Calculated properties

a Σ3 twist (110) grain boundary in Cu, second form, with S for its roomy atom | PET-MAD (a learned potential) | segregation energy per defect: -0.517 eV | specific grain-boundary energy: 0.487 J/m^2 | excess volume per unit grain boundary area: 0.830 Å
oxygen on Re(0001), after 300 L of O2 at 600 K | PET-MAD (a learned potential) | E<sub>ad</sub> of the most recently adsorbed O atoms: -3.50 eV | mean ΔE<sub>ads</sub> per adsorbed O atom: -4.47 eV
Ga migration along Si⁴⁺-O-Si⁴⁺ in amorphous SiO<sub>2</sub> containing an oxygen vacancy (across site 47, Si-O-Si angle 167°) | r²SCAN (CP2K, relaxed) | formation energy with the atom's chemical potential taken in crystalline Si: 3.18 eV | reaction energy ΔE for the diffusion step: -0.510 eV
Σ27(552) grain boundary in Mo with S at both interstitial site 1 and the loose substitutional site | PET-MAD (a learned potential) | segregation energy per defect: -1.49 eV | specific grain-boundary energy: 0.67 J/m^2 | excess volume per unit grain boundary area: 1.03 Å
phosphorus dopant replacing silicon at site 4 of plane 2, next to 1 Ni, 2 Ge and 2 Si atoms, at the interface between Si<sub>0.5</sub>Ge<sub>0.5</sub> and amorphous Ni<sub>0.50</sub>(Si,Ge)0.50 (sample 4) | HSE06+SOC | E<sub>seg</sub> (bulk → site): -1.23 eV | ΔΦ<sub>Bn</sub>: -0.171 eV
2× Cu Σ5(210) grain-boundary supercell with Si inserted interstitially at site 1 | LDA (SIESTA, unrelaxed, basis: double-ζ polarised) | grain boundary specific resistivity: 0.3132 fΩ m²
a Σ7(123) grain boundary in Mo with C in hole 1 and C in hole 3 | PET-MAD (a learned potential) | segregation energy per defect: -1.40 eV | specific grain-boundary energy: -0.675 J/m^2 | excess volume per unit grain boundary area: 0.486 Å
a Σ5(310) grain boundary in Cu with C in hole 1 and its roomy atom taken out | LDA (SIESTA, on a learned potential's structure, single-ζ) | grain boundary specific resistivity: 0.6217 fΩ m²